Computed values

[PBEsol ΔSCF on r2SCAN+rVV10 geometries] bare Cu(111), I atom (bonded to 3 Cu of the surface; one of 3 alike) of reacted InI3 (split into In (on Cu) and 3 × I (on Cu)), coverage 1.14 per nm² (remark: its lab check passed, but had no case like this; other products may be lower): core-level I 3d5/2 binding energy (from the Fermi level, calibrated to one measured line) = 619.48 eV
[DFT (PBEsol)] Co (space group P6_3/mmc), decohesion between adjacent (01-12) planes, cleaved between atomic layers spaced 0.97 Å apart: rigid separation energy (at a rigid opening of 0.15 Å) = 0.168 J/m², rigid separation energy (at a rigid opening of 0.3 Å) = 0.570 J/m², rigid separation energy (at a rigid opening of 0.45 Å) = 1.089 J/m², rigid separation energy (at a rigid opening of 0.6 Å) = 1.652 J/m², rigid separation energy (at a rigid opening of 0.8 Å) = 2.395 J/m², rigid separation energy (at a rigid opening of 1.05 Å) = 3.233 J/m²
[HSE06 on r2SCAN geometries] amorphous In-Zn-O with In:Zn = 1:3, In atom (bonded to 5 O; to 6 O without the defect; 2.66 Å from the defect) at an O vacancy (charge 0; the missing O was bonded to 3 In and 1 Zn; nearest metals In at 1.8 Å, In at 2.0 Å, Zn at 2.5 Å, In at 2.7 Å and In at 3.5 Å) (remark: such values missed their lab check, which had only other elements; a learned potential made the glass; it may ionize in a larger cell): quadrupole coupling C_Q of ¹¹⁵In = 226 MHz
[CCSD(T)//ωB97X-D3(BJ)] the gas-phase protolysis GeHI3 + HI → GeI4 + H2: reaction enthalpy at 298 K = -64.1 kJ/mol
[PBEsol on HSE06 geometries] amorphous Al2O3 on amorphous InGaZn4O7, N on O's site with added H (charge +3; spin moment 1 μB; 5.8 Å into the amorphous InGaZn4O7 from the interface; nearest its centre are H at 1.7 Å, N at 1.7 Å and In at 1.7 Å) in a stack (remark: atoms' shifts narrowly missed their lab check; one small model of the interface; includes a wider rearrangement of the stack; atoms move off their sites): initial-state Zn 2p binding-energy shift caused by the defect (one atom 2.8 Å from the defect's centre) = 0.56 eV, initial-state In 3d binding-energy shift caused by the defect (one atom 2.8 Å from the defect's centre) = 0.10 eV, initial-state O 1s binding-energy shift caused by the defect (one atom 2.9 Å from the defect's centre) = 0.77 eV, initial-state Zn 2p binding-energy shift caused by the defect (one atom 3.2 Å from the defect's centre) = 0.36 eV, initial-state O 1s binding-energy shift caused by the defect (one atom 3.3 Å from the defect's centre) = 0.40 eV, initial-state Ga 2p binding-energy shift caused by the defect (one atom 3.3 Å from the defect's centre) = 0.50 eV
[HSE06 hybrid DFT] interstitial hydrogen near the HfO2/Si(001) heterointerface, 0.1 Å into the amorphous HfO2 from interface 2, the lower (001) face of Si against HfO2, bonded to 2 Si at charge +1, bonded to 1 Si at charge -1, Fermi level at the VBM of Si, against H2 molecules (remark: one site in one model; its rebonding leaves an atom further out short of a bond; not checked against measurements): formation energy (charge 0) = 0.96 eV
[r2SCAN meta-GGA] amorphous oxide with a metal composition of In:Ga:Zn = 2:1:2, O atom (bonded to 3 In and 1 Ga; to 4 In without the defect; 3.46 Å from the defect) at an O vacancy holding two H (charge 0; as two H on metals; the missing O was bonded to 1 In, 1 Ga and 1 Zn; nearest metals Ga at 1.7 Å, Zn at 2.1 Å, In at 2.2 Å, Zn at 3.4 Å and Ga at 3.5 Å) (remark: not checked against measurements; a learned potential made the glass; with the core hole its sign may differ): initial-state O 1s binding-energy shift (relative to its element's mean in the defect-free film) = -0.22 eV, initial-state O 1s binding-energy shift (relative to the same atom without the defect) = -0.10 eV
[HSE06 hybrid DFT] hexagonal GaN, V_Ga–Be_Ga, charge -2, spin 1, about C1 symmetry, nucleus: Ga with 4 N at 1.92 to 1.99 Å, 3.74 Å from the atom with the most spin: quadrupole coupling eQVzz/h of ⁶⁹Ga = 20.8 MHz, field-gradient asymmetry η = 0.58, net spin on the atom (in its Voronoi cell) = -0.005 electrons, net s spin on the atom (in its PAW sphere) = -0.006 electrons, net p spin on the atom (in its PAW sphere) = -0.011 electrons, net d spin on the atom (in its PAW sphere) = 0.009 electrons
[rev-vdW-DF2 on r2SCAN+rVV10 geometries] BSG (Si30B8O72, B:Si = 4:15), reaction Si-O + NH3 → Si-NH2 + H-O of one molecule with one Si-O bond, for one representative 1.61 Å Si–O bond, attacked Si coordinated by 4 O, leaving O by 2 Si, Si–O–Si angle 148° (remark: barely checked against measurements; the glass is a bond-switching model; probably about 0.2 eV too low, to judge by coupled cluster on molecules): transition-state energy (relative to the free gas and the empty glass) = 1.31 eV, activation barrier (from the molecule's lowest state beside the bond) = 1.74 eV
[r2SCAN+rVV10] amorphous SiO2 with a free OH density of 1.4 nm⁻², etch step (*O)2Si(OH)2 + H2O(g) + H2O(g) → (*O)Si(OH)3 + *OH + H2O(g) (H2O breaking the Si-O back bond, with a second H2O as the proton's relay; once the site has reacted with 1 H2O), reacting Si initially has O nearest neighbors at 1.61, 1.62, 1.63 and 1.63 Å and loses its bond to the one at 1.63 Å, 1.45 nm² cell (remark: this method missed its lab check on barriers; one patch of a glass that a learned potential made; one site of one small amorphous model; the barrier may be largely the molecule's release from another site; the surface is metastable, as it has a lower form): activation barrier (from the adsorbed state) = 0.96 eV, transition-state energy (relative to the separated reactants) = -0.45 eV, reverse barrier (from the adsorbed products) = 0.26 eV
[HISS] alpha-Al2O3 (space group R-3c), Te_O, spin magnetic moments of 1 and 0 μB in charge states +1 and 0, respectively (remark: this method missed its lab check): transition level above valence band (+1/0) = 4.26 eV, transition level below conduction band (+1/0) = 5.18 eV
[PBEsol ΔSCF on r2SCAN+rVV10 geometries] a-HfO2 with OH coverage of 6.7 nm⁻², O atom (in C4H10O3P; bonded to H and P; donating an H bond to O) of reacted BuPO3H2 (split into C4H10O3P (on Hf) and H (on O)), surface coverage 0.42 nm⁻² (remark: its lab check passed, but had no case like this; one small patch, and a learned potential made the glass; other products may be lower): core-level O 1s binding energy (from the vacuum level of the adsorbate-free surface, calibrated to one measured line) = 536.95 eV, core-level O 1s binding-energy shift (relative to the substrate's own line) = 2.43 eV
[LAK on r2SCAN geometries] amorphous In-Ga-O with In:Ga = 1:2, Ga atom (neighbours O at 1.83, 1.84, 1.85 and 1.89 Å; nearest metal Ga at 3.03 Å; 5.36 Å from the defect) at an O vacancy holding one H (charge 0; as H on metal; the missing O was bonded to 1 In and 3 Ga; nearest metals Ga at 1.4 Å, Ga at 2.2 Å, In at 2.3 Å, Ga at 2.7 Å and Ga at 3.3 Å) (remark: not checked against measurements; a learned potential made the glass; it may ionize in a larger cell; the isotropic part lacks core polarization; this form is never the stable one in HSE06): isotropic ⁶⁹Ga hyperfine coupling = 106 MHz, principal ⁶⁹Ga hyperfine value (smallest in size) = 102 MHz, principal ⁶⁹Ga hyperfine value (middle in size) = 102 MHz, principal ⁶⁹Ga hyperfine value (largest in size) = 112 MHz
[harmonic transition-state theory on rev-vdW-DF2] the reaction Mo(NH)F4* + H* → Mo(NH)F3* + HF* on Mo/N-terminated β-Mo2N(001) (remark: this method missed its lab check on barriers; a lower minimum than the products' lies just after the saddle; only an estimate, as no saddle converged): log10 of the backward rate constant in s⁻¹ (300 °C, per site at unit coverages) = 4.9
[r2SCAN meta-GGA] Ru (space group P63/mmc), Mn-Mn pair (Mn on Ru's site), 96-site supercell, 5.05 Å apart, on lattice sites 5.06 Å apart, sharing 1 host neighbour, antiparallel moments (remark: not checked against measurements; the functionals find different magnetic states; this functional magnetizes the host in some of these cells, perhaps spuriously): energy of another magnetic state above this one (with parallel moments) = 0.081 eV
[binary-encounter-Bethe (BEB) theory on G0W0 levels//ωB97X-D3(BJ)] gaseous Zn(O2CH)2, name: bis(formato)zinc (remark: not checked against measurements): electron energy at the peak of the ionization cross section = 106 eV
[rev-vdW-DF2] Rh(EtCp)(cod) adsorbed on Rh(211) precovered with 1.1 (EtCp) per nm², 1.78 nm² cell, cod: 1,5-cyclooctadiene (remark: this method missed its lab check on clean surfaces; an adsorbate's ring lies on the surface, and has nearly left its metal; an adsorbed state may be short-lived): change in adsorption energy from the clean surface (positive if weaker) = 0.61 eV
[HSE06 hybrid DFT] F on N's site with added H near the interface of Al2O3 on GaN(0001), 6.2 Å into the GaN from interface 1, the Ga face, (0001), of GaN against Al2O3 (remark: one site in one model; its depth differs with its charge): net spin moment (charge state +2) = 1 μB, largest Hirshfeld spin of one atom, on Ga (charge state +2) = 0.35 μB
[r2SCAN molecular dynamics] NH2/NH-terminated amorphous Si3N4 after structural rearrangement, one impact of a neutral 25 eV Ne atom, incident along the normal, aimed at a point 0.1 Å from the highest Si atom, on a line that passes 0.60 Å from H 0.7 Å above the top and 0.66 Å from N at the top, slab at 0 K (remark: not checked against measurements; a longer run might end differently; one trajectory, not a mean; a learned potential made the glass): number of the slab's bonds left broken (between the atoms that remain, after relaxing) = 2, number of new bonds in the slab (between the atoms that remain, after relaxing) = 2
[DFT (PBEsol)] hydroxylated m-ZrO2(001) (7.5 μ-OH per nm²), band of the O-H stretch of OH bonded to Hf and two Zr (one mode per cell) at the reacting site after the step O-H* + HfCl4 → O-HfCl3* + HCl, 1.1 nm² supercell (remark: the product may have lower forms): mean length of the stretching bonds = 0.978 Å
[HSE06 on r2SCAN geometries] Br-doped wurtzite CdSe (P6₃mc) with Br on 2.78% of the Se sites (4.9×10²⁰ cm⁻³), non-SOC calculation, ordered array of charge-neutral dopants, undoped r2SCAN+rVV10 cell parameters (remark: this method missed its lab check): optical effective mass along c (undoped host with as many electrons in rigid bands) = 0.294 m_e, optical effective mass perpendicular to c (undoped host with as many electrons in rigid bands) = 0.326 m_e
[r2SCAN meta-GGA] TaN (space group P-6m2), (10-10) cleavage through a layer of substitutional Pd on Ta sites, WC-type structure, 2.95 Pd per nm² or 1 per 4 primitive surface cells, neutral cell, cleaved between planes 1.70 Å apart, N-terminated on one side and Ta-terminated on the other (remark: r2SCAN probably overstates the clean faces' magnetism): rigid separation energy (at a rigid opening of 0.25 Å) = 0.513 J/m², rigid separation energy (at a rigid opening of 0.45 Å) = 1.305 J/m², rigid separation energy (at a rigid opening of 0.5 Å) = 1.519 J/m², rigid separation energy (at a rigid opening of 0.65 Å) = 2.154 J/m², rigid separation energy (at a rigid opening of 0.9 Å) = 3.088 J/m², rigid separation energy (at a rigid opening of 1.4 Å) = 4.149 J/m²
[LAK on r2SCAN geometries] amorphous In-Ga oxide (In:Ga = 1:5), Ga atom (bonded to 4 O; 3.10 Å from the defect) at an O vacancy holding one H (charge +1; as H on metal; the missing O was bonded to 1 In and 2 Ga; nearest metals Ga at 1.7 Å, In at 2.1 Å, Ga at 2.3 Å, Ga at 3.2 Å and Ga at 3.4 Å) (remark: such values missed their lab check; a learned potential made the glass): quadrupole coupling C_Q of ⁷¹Ga = 11.7 MHz
[r2SCAN meta-GGA] ZrSiO4 (space group I4_1/amd), Ru_Si (remark: the spin is unsure): unpaired electrons (charge +3) = 1, unpaired electrons (charge +2) = 2, unpaired electrons (charge -2) = 2, unpaired electrons (charge -3) = 1, unpaired electrons (charge -4) = 0.0, local moment on the Ru atom (charge +3, in its PAW sphere) = 0.54 μB
[BEEF-vdW on rev-vdW-DF2 geometries] bare ZnO(10-10) in the wurtzite structure, ordered monolayer of the sulfonic acid C8H18O3S (R-SO3H → RSO3* + H*, R = octyl, H* on a surface anion), molecular coverage 3.98 nm⁻², 2 per periodic cell (remark: this kind of calculation missed its lab check; such changes were mostly too negative): change in work function on coating (the step in the vacuum level, with no band bending) = 0.03 eV
[r2SCAN+rVV10] O-covered Ir(111) (8.8 O atoms per nm² on the terrace), etch step *IrO2 + *O → IrO3(g) (the Ir is an adatom, and takes O from the terrace), surface unit cell of 1.02 nm² (remark: its electronic state is in doubt): Bader charge of the reacting O atom at the transition state = -0.76 e
[r2SCAN meta-GGA] amorphous In-Ga-Zn oxide (In:Ga:Zn = 10:1:1), In atom (with a share of the trapped electrons; neighbours O at 2.12, 2.12, 2.23 and 2.23 Å; nearest metal In at 2.88 Å; 3.61 Å from the defect) at an O vacancy (charge 0; the missing O was bonded to 3 In; nearest metals In at 2.1 Å, In at 2.2 Å, In at 2.8 Å, In at 3.6 Å and In at 3.6 Å) (remark: a learned potential made the glass; it may ionize in a larger cell; includes a lasting rearrangement of the glass): gain of s electrons in the atom's sphere (relative to the same atom without the defect) = 0.12
[ωB97M-V/SMD//B3LYP-D4] intermediate in the aqueous cleavage of the Si-N bond of Si(NH2)2(OH)-N(SiH3)2 (a cluster model of silicon nitride) by OH⁻ with N(CH3)4⁺, 3 further explicit waters, etchant at 1 mol/L, its parts already together, associative path; at this point: adduct: Si-N Wiberg bond order (bond to the leaving group) = 0.64, intrinsic atomic orbital charge on the central Si = 1.73 e, intrinsic atomic orbital charge on the leaving N = -1.32 e
[RPBE//r2SCAN+rVV10] otherwise bare InN(10-10), reaction NH3(g) + C2H5* → NH2* + C2H6(g) (exchange with a surface group; the molecule's H atom bonds to the surface group's C atom, and the rest of the molecule stays on the surface) at a surface In atom, neighbouring N capped by H, 1.61 nm² simulation cell (remark: not checked against measurements; the barrier may be largely the molecule's release from another site): activation barrier (from the adsorbed state) = 1.49 eV, transition-state energy (relative to the separated reactants) = 0.59 eV, reverse barrier (from the adsorbed products) = 0.54 eV
[r2SCAN+rVV10] Ru monomer on a monolayer of Cu strained pseudomorphically to Pt(111) (remark: functionals disagree on its spin; the added element's arrangement is assumed): distance to the nearest Cu atom (at the easiest hop's saddle) = 2.36 Å, height above the clean surface's outermost atom (at the easiest hop's saddle) = 1.63 Å, Bader charge (at the easiest hop's saddle) = 0.04 e, magnitude of its Hirshfeld spin moment (at the easiest hop's saddle) = 2.60 μB
[rev-vdW-DF2] reaction CCC* → C2* + C* on Al/Cu-terminated η2-CuAl(001) (axes b < c < a) (remark: this method missed its lab check): activation barrier from the adsorbed reactant = 1.07 eV
[r2SCAN meta-GGA] molybdenum substituting for cobalt at the coincidence interface between Si-terminated CoSi2(111) and Ta-terminated WC-type TaN(0001), on the most loosely packed Co site, 0.86 nm²/solute, 7:12 matched surface cells, rotated 10.9°, TaN strained by -2.2%/-2.2% (remark: not checked against measurements; an idealized interface, with no sites tried inside the TaN): segregation energy from its most stable form, off the lattice sites beside an empty Co site, in bulk CoSi2 (negative if bound) = -1.30 eV